Si_C substitutional defect near the nitrided SiO2/4H-SiC(11-20) interface, 3.8 Å into the 4H-SiC from interface 2, at a site bonded to 4 Si, Fermi level at the VBM of 4H-SiC, against Si and graphite
functional: r²SCAN
remark: one site in one model; not checked against measurements
E_form(q = +2): 4.53 eV
E_form(q = +1): 4.19 eV
E_form(q = 0): 4.35 eV

NiCl adsorbed on the mixed aluminum/nickel-terminated (110) face of NiAl already covered with 12.8 hydrogen atoms per square nanometer, 0.94 nm² cell
functional: r2SCAN+rVV10//rev-vdW-DF2
remark: the same calculation in rev-vdW-DF2 missed its lab check on clean surfaces
formation energy w.r.t. Ni(s) + HCl(g) + H2(g): -0.73 eV
adsorption energy relative to that on the clean surface (positive = destabilized): -0.34 eV